gaseous NiCl(OH)⁺, cation of: chloro(hydroxo)nickel / ωB97M-V//ωB97X-D3(BJ) / 2S+1 (ground state) 4
gaseous Ga(NEtMe)2⁻, anion of: bis(ethylmethylamido)gallium / ωB97M-V//ωB97X-D3(BJ) / 2S+1 (ground state) 1